Relaxed structures from a DFT study of the recoil ejection of Si(NH2)2 from the surface of a rearranged form of amorphous Si3N4 with NH2 and NH, then modified (added HF: 1.7 per nm²)

They can include metastable forms, forms that only their symmetry keeps from distorting, and reference structures, such as a clean host or a free molecule. Many lattices were held, and may come from another functional. Learned potentials proposed many of the starting structures, and made any amorphous part.

A slab (2 F, 30 H, 46 N and 31 Si atoms), relaxed in r2SCAN with the first 39 atoms held:
109
Lattice="10.7284 0 0 0.5929 10.8538 0 0 0 24.1" pbc="T T F"
H 2.188 4.547 2
H 5.754 2.33 2.18
H 10.494 4.261 2.169
H 3.997 7.335 2.398
H 6.981 8.052 2.417
H 3.483 2.948 2.589
H 6.258 10.457 2.727
H 5.228 4.859 2.786
Si 1.007 4.577 2.898
H 1.956 8.568 3.009
H 10.335 1.802 3.179
N 3.734 6.919 3.282
Si 5.192 1.868 3.478
N 3.711 2.662 3.536
N 8.811 6.255 3.483
H 2.967 10.382 3.474
N 5.474 0.144 3.553
H 8.732 0.884 3.606
H 11.187 8.916 3.608
N 0.959 6.191 3.706
Si 7.428 7.49 3.714
N 8.138 0.096 3.828
Si 4.791 5.75 3.882
Si 2.231 7.385 3.867
N 10.335 8.554 4.019
N 1.193 3.546 4.276
Si 10.277 6.88 4.401
N 3.258 10.443 4.433
Si 10.619 2.415 4.501
N 6.178 6.616 4.522
Si 6.697 0.455 4.707
N 6.376 2.136 4.84
Si 2.889 3.427 4.774
Si 9.291 9.658 4.783
Si 8.696 4.95 4.914
N 7.897 8.588 4.904
N 9.094 3.269 4.985
N 3.942 4.813 5.137
N 2.371 7.853 5.543
N 0.387 1.114 5.502
Si 2.053 0.786 5.552
Si 3.405 9.257 5.657
Si 7.565 2.967 5.801
N 9.832 5.944 5.775
N 7.289 4.7 5.94
N 2.997 2.173 5.978
Si 6.486 6.211 6.23
Si 6.733 8.991 6.153
N 4.983 8.884 6.253
N 7.142 10.669 6.322
N 9.736 10.283 6.406
N 2.55 10.386 6.771
Si 4.035 5.011 6.859
Si 11.289 10.835 6.986
Si 2.009 6.985 7.128
N 8.199 2.056 7.16
N 5.07 6.29 7.242
N 7.151 7.628 7.168
Si 7.917 0.317 7.273
N 2.43 5.29 7.37
Si 10.104 5.609 7.412
H 5.248 0.599 7.456
N 4.705 3.603 7.536
Si 3.655 2.266 7.586
N 10.67 3.993 7.709
N 0.435 6.903 7.83
Si 4.767 7.957 7.755
N 4.509 0.897 8.107
Si 9.646 2.605 8.117
N 3.054 8 8.105
N 10.709 1.239 8.243
H 5.297 3.74 8.349
N 0.727 9.523 8.255
Si 2.383 9.574 8.332
Si 1.532 4.163 8.424
N 8.722 5.746 8.395
N 2.338 2.628 8.649
Si 7.95 7.213 8.638
N 7.601 0.069 8.943
Si 10.742 8.158 8.944
H 8.495 4.938 8.981
N 5.289 9.058 9.022
N 9.054 8.364 9.234
H 7.154 0.914 9.298
Si 1.38 1.333 9.325
Si 4.7 10.652 9.326
N 2.97 10.715 9.457
N 8.981 3.086 9.642
F 6.845 6.88 9.773
H 5.9 8.768 9.793
N 1.302 4.689 10.051
Si 8.623 9.775 10.145
H 8.511 2.375 10.193
H 9.646 3.575 10.237
H 0.875 5.598 10.24
H 1.749 7.572 10.43
N 0.744 7.722 10.455
F 4.701 0.282 10.742
H 2.113 4.576 10.652
H 9.962 0.251 10.87
N 0.893 1.617 10.95
N 9.827 10.445 11.135
H 0.692 2.583 11.192
H 0.526 8.358 11.216
N 7.35 9.256 11.175
H 1.528 1.218 11.634
H 7.396 8.324 11.566
H 6.886 9.903 11.799
H 9.828 10.262 12.129
